Calculated properties

* Ru(0001)-(2×2) with 0.25 ML of O in hcp sites, Br atom (in Br2Si; bonded to Si, and to Ru of the surface) of reacted SiBr4 (split into Br2Si (on O and Ru) and 2 × Br (on Ru)), surface coverage 0.99 nm⁻²: r²SCAN on r²SCAN+rVV10 geometries (remark: other products may be lower) Bader atomic charge q(Br) in the electronic ground state -0.51 e, q_Bader(Br) with the core hole (hole charge included) 0.01 e, ΔN_Bader of the adsorbate (core-hole state minus ground state, overestimates charge transfer) 0.69
* magnesium oxide, Ba on the Mg site: r²SCAN with HSE06 band edges + a polaron self-interaction correction zero-phonon line (ZPL) for electron capture at q = +1 5.29 eV, lattice relaxation energy for electron capture by the +1 charge state 1.02 eV, mean phonon energy ħω for electron capture at q = +1 77 meV, Huang–Rhys factor (lower bound) for electron capture in the +1 charge state 13.3, classical barrier for electron capture by multiphonon emission at a center of charge +1 4.43 eV, emission FWHM at 300 K for electron capture in charge state +1 0.70 eV
* gas-phase dissociative ionization e⁻ + Ti(NH2)(NMe2)2 → Ti(NH2)(NMe2)⁺ + NMe2 + 2 e⁻: ωB97M-V//ωB97X-D3(BJ) (remark: not checked against measurements) 0 K thermochemical threshold energy 9.52 eV
* amorphous indium gallium zinc oxide with an atomic ratio of In:Ga:Zn = 5:1:6, H atom (neighbours Zn at 1.63 Å (which has 3 O), Zn at 1.76 Å (4 O); nearest O at 2.37 and 2.42 Å) at interstitial H (charge 0; as H on metal; nearest metals Zn at 1.6 Å, Zn at 1.8 Å, Zn at 2.4 Å, Zn at 3.2 Å and Zn at 3.3 Å): LAK on r²SCAN geometries (remark: a learned potential made the glass; the structure isn't a minimum in HSE06; this form is never the stable one in HSE06) ¹H isotropic hyperfine coupling constant 293 MHz, weakest principal hyperfine coupling to the hydrogen-1 nucleus 291 MHz, principal ¹H hyperfine coupling constant of intermediate magnitude 293 MHz, principal ¹H hyperfine coupling constant of greatest magnitude 295 MHz
* gas-phase dissociation AlMe3(NCMe)⁺ → AlMe3⁺ + MeCN, NCMe: acetonitrile: ωB97M-V//ωB97X-D3(BJ) (remark: not checked against measurements) D(0 K) 1.94 eV
* amorphous Ga2O3, O atom (bonded to 4 Ga; 3.65 Å from the defect) at an O vacancy (charge +2; the missing O was bonded to 3 Ga; nearest metals Ga at 2.1 Å, Ga at 2.4 Å, Ga at 3.0 Å, Ga at 3.2 Å and Ga at 3.5 Å): HSE06 on r²SCAN geometries (remark: such values missed their lab check; a learned potential made the glass; the structure isn't a minimum in HSE06; includes a lasting rearrangement of the glass) NQCC C_Q for ¹⁷O 2.13 MHz
* amorphous InGaZnO₄ cooled from the melt at 3 K/ps, Ga atom (bonded to 4 O; 3.55 Å from the defect) (the lower in coupling of 2 such) at interstitial H (charge +1; as a hydroxyl; nearest metals Zn at 2.4 Å, In at 2.7 Å, Zn at 2.9 Å, Ga at 3.0 Å and Zn at 3.0 Å): LAK on r²SCAN geometries (remark: such values missed their lab check; a learned potential made the glass; includes a lasting rearrangement of the glass; the sign means little, as η is near 1) ⁷¹Ga NMR quadrupolar coupling parameter C_Q -20.1 MHz
* CaF2 [Fm-3m], O on F's site, with the pure elements as reservoirs: r²SCAN with HSE06 band edges (remark: not checked against measurements) energy of defect formation with the Fermi level at the gap centre 3.76 eV, most stable charge state with the Fermi level at midgap -1 e
* gallium nitride, complex formed by Li on the Ga site and Li in an interstitial position, charge -1, Cs symmetry, local vibrational mode: the 2nd highest of 9 found about its light atoms, mainly a stretch of N-Li: PBEsol at r²SCAN's lattice (remark: further local modes may be missing; may lie within the host's longitudinal optical band) harmonic frequency 750 1/cm
* Mo(110), with half a layer of O in threefold hollows (2×1), Si atom (bonded to 2 H, and to 3 Mo of the surface) of intact adsorbed Si2H6, coverage 0.89 per nm²: PBEsol ΔSCF on r²SCAN+rVV10 geometries (remark: its lab check passed, but had no case like this; partly dissociated, with a bond stretched by over 18%) Si 2p3/2 core-level binding energy (CLBE, Fermi-level reference, aligned to one measured peak) 99.49 eV
* amorphous indium gallium oxide with an atomic In:Ga ratio of 2:1, Ga atom (bonded to 6 O at 1.91 to 2.12 Å), quenched, defect-free, sample ID 2: HSE06 on r²SCAN geometries (remark: such values missed their lab check; a learned potential made the glass; the sign means little, as η is near 1) ⁷¹Ga NMR quadrupolar coupling parameter C_Q 17.5 MHz
* the gas-phase dissociation CH2BrI → CHBrI + H: B2GP-PLYP-D3(BJ)//ωB97X-D3(BJ) (remark: not checked against measurements) bond dissociation energy at 0 K 4.03 eV